Formula; Symmetry; System; Theory; Calculated density [g/cm³]; Mean nearest-neighbour distance [Å]; ε⊥ (normal to the (001) plane) [%]
Mo4Au3O12; Im-3, no. 204; under biaxial strain of +2% in the (001) plane; DFT-r2SCAN; 8.303; 2.030; -0.981